Simulation summary

Compound  Case  Functional  Remark  Result
(001) face of bare monoclinic WO$_3$  ordered monolayer of the phosphonic acid C12H11O3P (R-PO(OH)2 → RPO3H* + H*, R = biphenyl-4-yl, H* on a surface anion), 3.69 molecules/nm², 2 per cell  optB88-vdW on rev-vdW-DF2 geometries  not checked against measurements; protons moved, so the layer isn't quite the equation's product  energy change per molecule on reaction of the gas with the uncoated surface (negative if energy is released) -2.99 eV
clean tungsten (110) surface  ordered monolayer of the thiol C11H22S (R-SH → RS* + ½ H2, R = undec-10-enyl), 4.04 molecules/nm², 2 per cell  r²SCAN+rVV10 on rev-vdW-DF2 geometries  not checked against measurements  energy change per molecule on reaction of the gas with the uncoated surface (negative if energy is released) -3.39 eV; bare-surface work function Φ$_0$ 5.02 eV